Computed values

r²SCAN+rVV10 run on Sr2AgN (R3m) finished: average Sr Bader charge = 1.36 e, average Ag Bader charge = -0.78 e, average N Bader charge = -1.94 e
r²SCAN+rVV10 run on triclinic C10H8Br2N2Zn (P-1) finished: enthalpy of formation = -0.15 eV/atom
r2SCAN run on Ti3GeC2 (P63/mmc) finished: real part of the dielectric function at 633 nm = 3.9, dielectric loss factor ε″ at 633 nm wavelength = 20
r2SCAN run on hexagonal GaHfTa2N2 (P63/mmc) finished: C_abs/V of a small sphere in water (400–700 nm) = 11 μm²/μm³, C_abs/V of a small sphere in water (700–1350 nm) = 4.9 μm²/μm³